Computed values

r²SCAN run on Sr3Rh2Zn2 [Pbcm, orthorhombic] finished: cell volume per atom = 24.7 Å³ per atom
r²SCAN run on Sr3Ni2In3 [Cmcm, orthorhombic] finished: ε2 at 3 eV excluding the intraband (Drude) term = 6.4, ε2 at 5 eV excluding the intraband (Drude) term = 3.5
r2SCAN+rVV10 run on Ba3GaSe4Cl [Pnma] finished: calculated minimum direct band gap = 3.20 eV
r2SCAN+rVV10 run on Cs2MgTiS4 [Fddd, orthorhombic] finished: a-axis hole mass mh,a = 1.4 mₑ, hole effective mass along [010] = 1.9 mₑ, c-axis hole effective mass = 28 mₑ
r2SCAN shifted to the HSE06 gap run on TlCuF3 [I4/mcm, tetragonal] finished: index of refraction at 589 nm for light polarized perpendicular to the c-axis = 1.91, refractive index nc at 589 nm = 1.98
r²SCAN run on CsCdPdF5 [Imma, orthorhombic] finished: a-axis hole mass mh,a = 0.51 mₑ, c-axis hole effective mass = 13 mₑ, hole effective mass along [010] = 19 mₑ
r2SCAN+rVV10 run on CrGeOS [Amm2, orthorhombic] finished: rigidity modulus = 17.1 GPa, Young's modulus E = 45.9 GPa, ν = 0.34, mass density = 4.45 g/cm3, bulk modulus B = 43.5 GPa, universal anisotropy = 40
r²SCAN run on ScMgGa [P63/mmc, hexagonal] finished: stiffness matrix element C11 = 143 GPa, stiffness matrix element C12 = 51.3 GPa, stiffness matrix element C13 = 19.9 GPa, stiffness matrix element C33 = 159 GPa, stiffness matrix element C44 = 44.7 GPa
r²SCAN run on SrPtSn4 [Cmcm] finished: E_f = -0.47 eV atom⁻¹
r²SCAN run on Ge(SeO3)2 [Pa-3, cubic] finished: B/G ratio = 1.43, vl = 5.15 km s⁻¹, shear sound velocity = 3.10 km s⁻¹, mean acoustic wave velocity = 3.43 km s⁻¹, Debye temperature = 432 K, minimum lattice contribution to the thermal conductivity = 1.1 W/(m·K)
r2SCAN+SOC run on Mn5Sb2 [Ibam] finished: spin magnetization = 0.13 T
r2SCAN shifted to the HSE06 gap run on Cu2Ga2TeSe3 [C2, monoclinic] finished: calculated absorption onset energy minus bandgap = 0.08 eV, direct absorption onset at α = 10 μm⁻¹ = 2.37 eV, coefficient of direct absorption for 589 nm light = 6.3 per μm, ideal PCE at 0.5 μm absorber thickness (direct transitions only) = 30.8 %
r²SCAN run on Ti3TaAl2C2 [P3m1] (remark: metallic, and in good metals electrons carry most of the heat) finished: Wiedemann–Franz electronic thermal conductivity at 300 K = 36 W/(m·K), B/G ratio = 1.25, vl = 7.47 km s⁻¹, shear sound velocity = 4.65 km s⁻¹, mean acoustic wave velocity = 5.12 km s⁻¹, Debye temperature = 634 K, minimum lattice contribution to the thermal conductivity = 1.6 W/(m·K)
r²SCAN run on Zr3Ru4Sb [R-3m, rhombohedral] finished: L* = 77, color coordinate a* = -1, color parameter b* = -2, chroma in the CIE L*a*b* colour space = 2
r²SCAN run on RbK2YbV2O8 [P-3m1] finished: magnetic moment at the Yb site = 0.94 μ_B
r²SCAN run on Zr2CoSn2 [C2/m, monoclinic] finished: Sn 5p electron count per atom (filled states) = 3.0, centre of gravity of the occupied Sn 5p states with respect to the Fermi energy = -3.13 eV